formula & space group & case & measured & functional & calculated band gap Eg [eV] \\
\hline
MgZnO₂ & P4/mmm & under uniaxial strain of +1% in the [110] direction, other dimensions fixed & Mg0.5Zn0.5O (alloy): band gap = 4.5 eV (film) & GW (G₀W₀@r²SCAN) & 3.8 \\